{"compound": "α-quartz silicon dioxide", "space_group": "#154", "system": "pair made of a Ge-on-Si substitution and the Cu interstitial, charge +2, spin 1/2, about C1 symmetry, nucleus: Cu with 4 O at 1.88 to 2.24 Å, part of the defect and with the most spin", "method": "r2SCAN on HSE06 geometries", "remark": "not checked against measurements", "⁶³Cu quadrupole coupling constant CQ [MHz]": -68.1}
{"compound": "zinc(II) oxide (ZnO)", "system": "pair made of a Cu-on-Zn substitution and a Mg-on-Zn substitution, charge 0, spin 1/2, about C1 symmetry, nucleus: Cu with 4 O at 1.89 to 2.04 Å, part of the defect and with the most spin", "method": "DD-PBE0 on HSE06 geometries", "remark": "not checked against measurements", "⁶³Cu quadrupole coupling constant CQ [MHz]": -146}
{"compound": "alpha-aluminum oxide", "system": "pair made of a C-on-O substitution and the Cu interstitial, charge 0, spin 1/2, about C1 symmetry, nucleus: Cu with 1 C at 1.91 Å, 5 O at 2.04 to 2.10 Å and 2 Al at 2.21 to 2.23 Å, part of the defect and with the most spin", "method": "PBEsol on HSE06 geometries", "remark": "not checked against measurements", "⁶³Cu quadrupole coupling constant CQ [MHz]": -30.5}
{"compound": "m-hafnia", "system": "pair made of a Mg-on-Hf substitution and the Cu interstitial, charge +2, spin 1/2, about C1 symmetry, nucleus: Cu with 4 O at 1.81 to 1.84 Å, 1 Mg at 2.49 Å and 1 Hf at 2.65 Å, part of the defect, 3.57 Å from the atom with the most spin", "method": "r2SCAN on HSE06 geometries", "remark": "not checked against measurements", "⁶³Cu quadrupole coupling constant CQ [MHz]": 58.8}